Computed values

Task: estimate the r²SCAN+rVV10 result for cubic RhSi (110) grown on cubic LiBr (110) (remark: this method failed a lab check: work of separation).
Answer: work of separation per unit area 0.34 J m⁻²

Q: What does r²SCAN+rVV10 with HSE06 band edges give for tetragonal BaCu2O2 (100) on an orthorhombic SiSe2 (100) substrate?
A: The valence band lineup (film measured from the substrate) is 1.59 eV and the conduction band lineup (film measured from the substrate) is 1.51 eV.

Q: What does DFT (r2SCAN) give for a film of Si0.7Nd0.3O1.85 on GaN (remark: a learned potential made the glass)?
A: The dielectric film density is 3.739 g/cm3 and the high-frequency dielectric constant of the insulator is 2.708.

Task: estimate the r²SCAN+rVV10 result for cubic SiGe (110) on a tetragonal CuInSe2 (110) substrate (remark: not checked against measurements).
Answer: valence band lineup (film measured from the substrate) 0.15 eV and conduction band lineup (film measured from the substrate) 0.82 eV

Task: estimate the DFT (r2SCAN) result for Cl as an interstitial at the interface of GeO2 on Ge(001) (1.55×10¹⁴ per cm²) (remark: another sort of site lies lower; a nearly equal site gives another shift; includes band bending; an idealized interface; this method failed its lab check).
Answer: electron potential energy step due to the dopant, GeO2 side minus Ge side 0.37 eV

Q: What does HSE06 with spin–orbit coupling give for a Zn0.1875Mg0.8125S0.0625Se0.9375/InP heterostructure grown on InP(110)?
A: The valence band lineup (first layer measured from the second layer) is -1.203 eV, the calculated bandgap of the first layer is 3.214 eV and the calculated bandgap of the second layer is 1.384 eV.

Q: What does a dielectric-dependent hybrid with spin–orbit coupling give for a NaSbO3/LaAlxSc1−xO3 (x = 0.5) heterostructure grown on NaSbO3(001) (remark: this method failed a lab check: barrier for electrons)?
A: The conduction band lineup (second layer measured from the first layer) is 2.703 eV.

Task: estimate the r²SCAN+rVV10 with HSE06 band edges result for a cubic HfMo2 (111)/cubic Li3Sb (111) stack (remark: this method failed a lab check: a barrier's change between two metals on one substrate).
Answer: barrier height Φ_Bn 0.47 eV and barrier height Φ_Bp 0.56 eV

Task: estimate the r²SCAN+rVV10 result for Fm-3m TbN(100) on I4/mmm Ba2ZrO4(001).
Answer: work of separation per unit area 0.71 J m⁻², shortest film–substrate distance 2.41 Å and potential step due to the interface dipole 1.54 eV

Q: What does r²SCAN+rVV10 give for NiAl(110) on Mo2N(101) (anti-anatase structure) (remark: this method failed its lab check)?
A: The interface separation energy is 3.09 J m⁻², the W_adh (upper limit 2 × metal surface energy) is 3.09 J m⁻² and the contact angle is 57 degrees.

Q: What does r²SCAN+rVV10 give for cubic NdHg (100) grown on rhombohedral YOF (0001)?
A: The shortest film–substrate distance is 2.42 Å and the potential step due to the interface dipole is 1.07 eV.

Task: estimate the r²SCAN with HSE06 band edges result for the Zr3Au/InAlP2 (001) interface (remark: this method failed its lab check).
Answer: barrier height Φ_Bn 1.08 eV and barrier height Φ_Bp 1.15 eV

Task: estimate the r²SCAN+rVV10 result for Pnma SrSnO3(010) on Fm-3m MgO(100).
Answer: work of separation per unit area 2.36 J m⁻², shortest film–substrate distance 2.07 Å and potential step due to the interface dipole 0.64 eV

Task: estimate the r²SCAN with HSE06 band edges result for the Ti3Pd5/BP (001) interface (remark: this method failed its lab check).
Answer: barrier height Φ_Bn 1.21 eV and barrier height Φ_Bp 0.74 eV

Q: What does r²SCAN+rVV10 with HSE06 band edges give for I-42m Cu2HgGeS4(001) on Pm-3m SrTiO3(100)?
A: The valence band lineup (film measured from the substrate) is 1.45 eV and the conduction band lineup (film measured from the substrate) is -0.81 eV.

Task: estimate the r²SCAN+rVV10 result for hexagonal MoSe2 (0001) grown on cubic SrF2 (110).
Answer: work of separation per unit area 0.29 J m⁻², shortest film–substrate distance 3.27 Å and potential step due to the interface dipole 0.12 eV